1. RhPt3Zn4 (P4/mmm): HSE incompressibility 188 GPa
2. (010) ordered Ga0.6Al0.4P0.8Sb0.2 surface (Cm), 7.9 Å thick film: GGA-PBEsol (remark: doubtful: the cell isn't fully relaxed) CBM depth below vacuum 4.3 eV
3. WSnS4 (Pmmn), atomically thin sheet, 2-layer-thick film: HISS theoretical band gap 0.0 eV
4. NaCa3Bi2H (Immm), (100) surface, 4.6 Å film: GGA-PBEsol theoretical direct gap Eg,dir 0.944 eV
5. Na2H6N4C4O5F (Cm), intermediate defect pair: HISS theoretical largest energy gap near the Fermi level 3.533 eV, theoretical HOMO-LUMO energy gap ΔEHL 3.533 eV
6. In5AlP4As2 (Pm), neutral As-on-P antisite (site 3 of 4), 24-atom cell: DSH theoretical largest energy gap near the Fermi level 1.428 eV, theoretical HOMO-LUMO energy gap ΔEHL 1.428 eV
7. MgZrGa2 (P4/mmm), Zn_Ga center, substitution level 1/16: SOGGA (remark: doubtful: it includes the strain energy of another functional's geometry) substitutional energy 0.3 eV
8. FePd3 (P63/mmc), neutral B_i center, Fe-rich case, periodic cell with 24 atoms: r2SCAN+rVV10 (remark: doubtful: it includes the strain energy of another functional's geometry) defect formation energy 0.1 eV
9. RhCo3Al4 (P4/mmm), neutral H_i center, 32-atom simulation cell: GGA-PBEsol (remark: doubtful) N(E) within ~0.4 eV of EF 0.455 states/eV per atom, spin polarization ratio near the Fermi energy 2.76 %, total spin moment ms of the cell 0.604 μ_B
10. (10-10) Hf6VAs2 surface (P-62m), 19.1 Å thick film: HISS theoretical band gap 0.0 eV
11. HfSn4SSe9 (Cm), atomically thin sheet, thickness 1 layer: r2SCAN+D3(BJ) cleavage energy Ecl 0.3 J/m^2
12. CaPt2In (P63/mmc), Cd_Ca center, substitution level 1/8: r2SCAN+D3(BJ)-ATM N(E) within ~0.4 eV of EF 0.373 states/eV per atom
13. Au7AgIn6Sn2 (Pmm2), neutral v_Au center (site 2 of 5), 32-atom simulation cell: HSE N(E) within ~0.4 eV of EF 0.286 states/eV per atom
14. (001) IrBiP surface (P21/c), 11.7 Å thick film: GGA-PBEsol work function φ 4.5 eV
15. Y2TeSe2 (C2/m): PET-MAD-S 1.6 (machine-learned potential) incompressibility 39 GPa
16. Mn2RhAuSb2 (P-4m2): GGA-PBEsol total magnetic moment per atom 1.3 μB/atom